DFT results

formula, symmetry, system, theory, remark, result
trigonal Se, P3₁21, -, DFT (PBEsol), -, lowest optical phonon at the zone centre (negative if imaginary) 127.3 cm⁻¹
trigonal ordered MgS₀.₅Se₀.₅, P3m1, -, PBEsol+SOC, doubtful: it includes the strain energy of another functional's geometry, formation energy -1.31 eV per atom
Mg2Cd2SeTe3, Amm2, +1% uniaxial strain along [001], HSE06 hybrid DFT, -, computed smallest direct gap 1.920 eV
rhombohedral Gd₂SeP, R-3m, +1% biaxial strain in the (0001) plane, r2SCAN meta-GGA, -, mean Fermi velocity 6.144 10⁵ m/s; largest spin moment on one atom 6.809 μB
cubic ordered Sc₀.₂₅Al₀.₇₅N, Pm-3m, at 12 GPa, DFT (PBE), without LO-TO splitting, highest zone-center phonon frequency 737 cm⁻¹
SnSe, -, 2D form, DFT (PBEsol), "doubtful: the k-points may have missed a band edge, or a crossing of bands", ionization potential 4.17 eV
Mn3InC, Pm-3m, no spin, DFT (PBE), -, density of states within about 0.4 eV of the Fermi level 1.623 states/eV per atom
NiAs-type NiS, -, started as P63mc, DFT (PBEsol), doubtful: it includes the strain energy of another functional's geometry, energy relative to the P-3m1 structure 0.03 meV/atom
tetragonal PtHgPb₄, I422, -, SevenNet-0 (machine-learned potential), without LO-TO splitting, highest zone-center phonon frequency 123 cm⁻¹
orthorhombic LiInHf₂O₆, Pmm2, at 3 GPa, HSE06@PBE, -, computed band gap 3.75 eV
Sr3ZrSn2O9, Cmmm, +1% biaxial strain in the (010) plane, PET-OMAD-S (machine-learned potential), -, volume 13.8 Å³ per atom
rhombohedral Bi₃Sb₅, R3m, -, PBE0, "doubtful: the step to a band edge, which was taken from another method's bands, may not hold here", computed smallest direct gap 1.017 eV
trigonal Cd₄Hg₂SeS₅, P3m1, +3% biaxial strain in the (11-20) plane, r2SCAN meta-GGA, -, volume 26.9 Å³ per atom
orthorhombic VMn₃O₈, Pmmm, -, DFT (PBE), -, density of states within about 0.4 eV of the Fermi level 0.258 states/eV per atom; spin polarisation near the Fermi level 24.17 %; largest spin moment on one atom 2.400 μB
cubic TiCo₂Hg, Fm-3m, -, DFT (PBE), -, Poisson's ratio (Hill average) 0.370; longitudinal speed of sound in a polycrystal 4.644 km/s; transverse speed of sound in a polycrystal 2.107 km/s; elastic Debye temperature 294.0 K
rhombohedral ordered Cd₀.₅Zn₀.₅S, R3m, -, Stillinger-Weber (force field), -, shear modulus (Hill average) 38.48 GPa; Young's modulus (Hill average) 99.34 GPa; elastic constant C11 139.1 GPa; elastic constant C12 51.79 GPa; elastic constant C13 48.93 GPa; elastic constant C33 135.3 GPa